Computed values

PBEsol on HSE06 geometries gives Sc<sub>Hf</sub>-Li<sub>i</sub> in baddeleyite-type hafnium oxide (charge +1, spin 1/2, about C1 symmetry, nucleus: Hf with 7 O at 2.03 to 2.27 Å, 2.27 Å from the atom with the most spin) a N↑ − N↓ in the atom's Voronoi cell of -0.008 electrons.